Calculations on an In atom (bonded to 5 O at 2.05 to 2.27 Å) in low-density amorphous InGaZnO<sub>4</sub> (5.53 g/cm³) (quenched, defect-free, sample ID 4) with DFT (r2SCAN) (remark: such values missed their lab check, which had only other elements; a learned potential made the glass; the sign means little, as η is near 1) yield an indium-115 quadrupolar coupling C_Q of 236 MHz and an EFG tensor asymmetry of 0.98.